Simulation summary

Task: estimate the r²SCAN+rVV10 result for an N atom (bonded to 3 C, and to W of the surface; one of 2 alike) of intact adsorbed 1,3-dimethylimidazol-2-ylidene on uncovered (110) face of tungsten (θ = 0.88 nm⁻²).
Answer: shortest N–C bond 1.46 Å, longest N-C bond distance 1.47 Å, N–W(surf) bond length 2.10 Å and height along the surface normal, measured from the adsorbate-free slab's topmost heavy atom 2.1 Å

Q: What does r²SCAN+rVV10 give for an N atom (bonded to 2 C and Si, and to Al of the surface; one of 2 alike) of intact adsorbed SiH(NMe2)3 on clean NiAl(110) (θ = 1.08 nm⁻²) (remark: at best metastable, as a reacted form is lower)?
A: The shortest N–C bond is 1.48 Å, the longest N-C bond distance is 1.49 Å, the r(N-Si) is 1.78 Å, the N–Al(surf) bond length is 2.28 Å and the height along the surface normal, measured from the adsorbate-free slab's topmost heavy atom is 2.5 Å.

Q: What does r²SCAN+rVV10 give for an N atom (bonded to 2 C and Hf, and to Zn of the surface) of intact adsorbed HfCp(NMe2)3 on bare amorphous InGaZnO4 (coverage 0.86 per nm²) (remark: one small patch, and a learned potential made the glass)?
A: The shortest N–C bond is 1.47 Å, the longest N-C bond distance is 1.48 Å, the r(N-Hf) is 2.25 Å, the N–Zn(surf) bond length is 2.06 Å and the height along the surface normal, measured from the adsorbate-free slab's topmost heavy atom is 0.6 Å.

Task: estimate the r²SCAN+rVV10 result for an N atom (bonded to 2 C) of gaseous N,N'-di-tert-butylacetamidine (HtBu-amd) (gas phase, single molecule).
Answer: shortest N–C bond 1.28 Å and longest N-C bond distance 1.46 Å

Q: What does r²SCAN+rVV10 give for an N atom (bonded to 2 C and Ta, and to Ru of the surface; one of 3 alike) of intact adsorbed Ta(NMe2)5 on bare Ru(0001) (coverage 0.99 per nm²) (remark: at best metastable, as a reacted form is lower)?
A: The shortest N–C bond is 1.46 Å, the longest N-C bond distance is 1.48 Å, the r(N-Ta) is 2.29 Å, the N–Ru(surf) bond length is 2.27 Å and the height along the surface normal, measured from the adsorbate-free slab's topmost heavy atom is 2.4 Å.

Task: estimate the r²SCAN+rVV10 result for an N atom (in C10H26HfN3; bonded to 2 C and Hf; one of 2 alike) of the adsorbed product of the step O-Hf(NEt2)3* → O-Hf(NHEt)(NEt2)2* + CH2=CH2 (earlier: Hf(NEt2)4 binds at O-H and loses NEt2 as HNEt2) on low-cristobalite SiO2 (101) facet terminated by single silanols at 4.9/nm² (θ = 0.61 nm⁻²) (remark: the product may have lower forms).
Answer: shortest N–C bond 1.45 Å, longest N-C bond distance 1.46 Å, r(N-Hf) 2.02 Å and height along the surface normal, measured from the adsorbate-free slab's topmost heavy atom 2.6 Å

Q: What does r²SCAN+rVV10 give for an N atom (in C6H18HfN3; bonded to 2 C and Hf; one of 2 alike) of the adsorbed product of the step N-H* + Hf(NMe2)4 → N-Hf(NMe2)3* + HNMe2 on aminated monoclinic HfO2(001), with 3.8 bridging NH2 and 3.8 bridging OH per nm² (coverage 0.95 per nm²) (remark: the surface is metastable, as it has a lower form; the product may have lower forms)?
A: The shortest N–C bond is 1.44 Å, the longest N-C bond distance is 1.45 Å, the r(N-Hf) is 2.07 Å and the height along the surface normal, measured from the adsorbate-free slab's topmost heavy atom is 2.4 Å.

Task: estimate the r²SCAN+rVV10 result for an N atom (in C6H18HfN3; bonded to 2 C and Hf, and to Zr of the surface; one of 2 alike) of the adsorbed product of the step Hf(NMe2)4 → Hf(NMe2)3* + NMe2* on bare monoclinic ZrO2(-111) (coverage 0.75 per nm²) (remark: the product may have lower forms).
Answer: shortest N–C bond 1.46 Å, longest N-C bond distance 1.47 Å, r(N-Hf) 2.20 Å, N–Zr(surf) bond length 2.36 Å and height along the surface normal, measured from the adsorbate-free slab's topmost heavy atom 1.3 Å

Q: What does r²SCAN+rVV10 give for an N atom (bonded to 2 C and Mo, and to Al of the surface) of intact adsorbed Mo(NMe2)4 on a-Al2O3 functionalized with OH at 7.2 groups/nm² (θ = 0.90 nm⁻²) (remark: one small patch, and a learned potential made the glass; the surface is metastable, as it has a lower form; at best metastable, as a reacted form is lower)?
A: The shortest N–C bond is 1.47 Å, the longest N-C bond distance is 1.48 Å, the r(N-Mo) is 2.18 Å, the N–Al(surf) bond length is 1.99 Å and the height along the surface normal, measured from the adsorbate-free slab's topmost heavy atom is 0.1 Å.

Q: What does r²SCAN+rVV10 give for an N atom (in C6H18HfN3; bonded to 2 C and Hf; one of 3 alike) of the adsorbed product of the step O-H* + Hf(NMe2)4 → O-Hf(NMe2)3* + HNMe2 on Ge(100)(2×1) with 0.5 ML OH and 0.5 ML H paired on each dimer, with OH confined to one side of the row (θ = 0.78 nm⁻²) (remark: the product may have lower forms)?
A: The shortest N–C bond is 1.44 Å, the longest N-C bond distance is 1.45 Å, the r(N-Hf) is 2.02 Å and the height along the surface normal, measured from the adsorbate-free slab's topmost heavy atom is 3.2 Å.

Q: What does r²SCAN+rVV10 give for an N atom (bonded to 2 C and Si; one of 2 alike) of gaseous bis(diethylamino)silane (SiH2(NEt2)2) (isolated molecule)?
A: The shortest N–C bond is 1.45 Å, the longest N-C bond distance is 1.46 Å and the r(N-Si) is 1.71 Å.

Q: What does r²SCAN+rVV10 give for an N atom (bonded to 2 C and Sn, and to Ru of the surface; one of 2 alike) of intact adsorbed Sn(NMe2)4 on clean RuAl(110) (θ = 1.00 nm⁻²) (remark: partly dissociated, with a bond stretched by over 18%; at best metastable, as a reacted form is lower)?
A: The shortest N–C bond is 1.44 Å, the longest N-C bond distance is 1.46 Å, the r(N-Sn) is 2.43 Å, the N–Ru(surf) bond length is 2.14 Å and the height along the surface normal, measured from the adsorbate-free slab's topmost heavy atom is 2.3 Å.

Task: estimate the r²SCAN+rVV10 result for an N atom (bonded to 2 C and Si, and to Ti of the surface; one of 2 alike) of intact adsorbed SiH(NMe2)3 on clean TiN(100) (θ = 0.86 nm⁻²).
Answer: shortest N–C bond 1.47 Å, longest N-C bond distance 1.48 Å, r(N-Si) 1.97 Å, N–Ti(surf) bond length 2.29 Å and height along the surface normal, measured from the adsorbate-free slab's topmost heavy atom 2.2 Å

Q: What does r²SCAN+rVV10 give for an N atom (in C5H9N2, which has no bond to the surface; bonded to 3 C; one of 2 alike) of reacted 1,3-dimethylimidazol-2-ylidene (turned into C5H9N2 (with H from the slab, with no bond to the surface)) on OH-covered 4H-SiC (0001) face (one OH per topmost silicon atom) (θ = 1.02 nm⁻²) (remark: an idealized termination; other products may be lower)?
A: The shortest N–C bond is 1.34 Å, the longest N-C bond distance is 1.45 Å and the height along the surface normal, measured from the adsorbate-free slab's topmost heavy atom is 2.9 Å.

Task: estimate the r²SCAN+rVV10 result for an N atom (bonded to 2 C and Si, and to Ga of the surface) of intact adsorbed SiMe3(NMe2) on clean GaAs(110) (θ = 0.74 nm⁻²).
Answer: shortest N–C bond 1.48 Å, longest N-C bond distance 1.49 Å, r(N-Si) 1.83 Å, N–Ga(surf) bond length 2.17 Å and height along the surface normal, measured from the adsorbate-free slab's topmost heavy atom 1.7 Å

Q: What does r²SCAN+rVV10 give for an N atom (bonded to 2 C and Hf, and to Si of the surface; one of 3 alike) of intact adsorbed Hf(NEtMe)4 on clean CoSi2(111) surface with Si–Co–Si trilayer termination (θ = 0.91 nm⁻²)?
A: The shortest N–C bond is 1.48 Å, the longest N-C bond distance is 1.50 Å, the r(N-Hf) is 2.29 Å, the N–Si(surf) bond length is 1.87 Å and the height along the surface normal, measured from the adsorbate-free slab's topmost heavy atom is 1.9 Å.

Task: estimate the r²SCAN+rVV10 result for an N atom (in C6H14NSi; bonded to 2 C and Si) of reacted SiH3(NiPr2) (split into C6H14NSi (on Rh) and 3 × H (on Rh)) on bare Rh(111) (coverage 1.01 per nm²) (remark: other products may be lower).
Answer: shortest N–C bond 1.47 Å, longest N-C bond distance 1.48 Å, r(N-Si) 1.68 Å and height along the surface normal, measured from the adsorbate-free slab's topmost heavy atom 3.4 Å

Q: What does r²SCAN+rVV10 give for an N atom (bonded to 3 C; one of 2 alike) of intact adsorbed 1,3-dimethylimidazol-2-ylidene on Si0.5Ge0.5(100)-(2×1), with one H on each dimer atom (coverage 0.82 per nm²) (remark: one random arrangement of the alloy; at best metastable, as a reacted form is lower; a bond of the surface opens)?
A: The shortest N–C bond is 1.36 Å, the longest N-C bond distance is 1.46 Å and the height along the surface normal, measured from the adsorbate-free slab's topmost heavy atom is 2.5 Å.

Q: What does r²SCAN+rVV10 give for an N atom (bonded to 2 C and Zr, and to Mo of the surface) of intact adsorbed Zr(NMe2)4 on Mo(110)-(2×1) with 0.5 ML of O in threefold hollow sites (θ = 0.89 nm⁻²) (remark: partly dissociated, with a bond stretched by over 18%)?
A: The shortest N–C bond is 1.47 Å, the longest N-C bond distance is 1.48 Å, the r(N-Zr) is 2.28 Å, the N–Mo(surf) bond length is 2.29 Å and the height along the surface normal, measured from the adsorbate-free slab's topmost heavy atom is 1.3 Å.

Task: estimate the r²SCAN+rVV10 result for an N atom (bonded to 2 C and Cu; one of 4 alike) of gaseous (N,N'-diisopropylacetamidinato)copper dimer ([Cu(iPr-amd)]2) (gas phase, single molecule).
Answer: shortest N–C bond 1.33 Å, longest N-C bond distance 1.46 Å and r(N-Cu) 1.86 Å

Task: estimate the r²SCAN+rVV10 result for an N atom (in C9H24HfN3; bonded to 2 C and Hf) of the adsorbed product of the step Hf(NEtMe)4 → Hf(NEtMe)3* + NEtMe* on bare (10-10) facet of hexagonal wurtzite ZnO (θ = 0.75 nm⁻²) (remark: the product may have lower forms).
Answer: shortest N–C bond 1.45 Å, longest N-C bond distance 1.46 Å, r(N-Hf) 2.08 Å and height along the surface normal, measured from the adsorbate-free slab's topmost heavy atom 3.8 Å